First-principles data

## In2AlGa5B2P10 in Cm
GFN1-xTB (tight binding) results
remark: doubtful: it includes the strain energy of another functional's geometry
energy of mixing from InGa3BP5 and InAl3BP5 in the R3m structure: -7.083 meV/atom